Calculated properties

When the loss of one F atom from adsorbed CH3F to the Mo(321) surface, leaving CH3* and F* is calculated with optB88-vdW//rev-vdW-DF2 (remark: the same calculation in rev-vdW-DF2 missed its lab check), the Ea from the adsorbed reactant is 0.41 eV and the transition-state energy referenced to the vapour-phase reactant is -0.13 eV.

We ran r2SCAN+rVV10//rev-vdW-DF2 on the reaction OSiO* → SiO* + O* on Ru(10-15) (remark: the same calculation in rev-vdW-DF2 missed its lab check) and found that its Ea from the adsorbed reactant is 1.33 eV.